Calculated properties

compound  space group  system  theory  remark  initial-state B 1s binding-energy shift from the perfect crystal (one atom 1.9 Å from the defect's centre, the lower in value of 2 sorts there) [eV]  initial-state B 1s binding-energy shift from the perfect crystal (mean over 2 atoms 1.9 Å from the defect's centre, the higher in value of 2 sorts there) [eV]  initial-state B 1s binding-energy shift from the perfect crystal (mean over 2 atoms 3.0 Å from the defect's centre, the lower in value of 2 sorts there) [eV]  initial-state B 1s binding-energy shift from the perfect crystal (one atom 3.0 Å from the defect's centre, the higher in value of 2 sorts there) [eV]  initial-state B 1s binding-energy shift from the perfect crystal (mean over 2 atoms 4.2 Å from the defect's centre) [eV]
BN  F-43m  O on N's site next to Si on B's site, charge 0  r2SCAN  such values missed their lab check, which had only other elements  -1.47  0.55  0.07  0.15  -0.29